We ran r²SCAN on fluorine diffusion in the Cu lattice (remark: this method missed its lab check) and found that its energy of F in the substitutional position above its ground-state configuration there is 0.00 eV, its energy of the F_Cu–V_Cu pair relative to the most stable F state there is 0.45 eV and its ΔE(F_i) relative to the most stable F state there is 0.90 eV.

When diffusion of fluorine along the Σ3 (111)[1-10] symmetrical tilt grain boundary in face-centered cubic iridium is calculated with PBEsol (remark: the same calculation in r2SCAN missed its lab check), the energy of F in the substitutional position above its ground-state configuration there is 0.00 eV, the energy of the F_Ir–V_Ir pair relative to the most stable F state there is 0.45 eV and the ΔE(F_i) relative to the most stable F state there is 2.63 eV.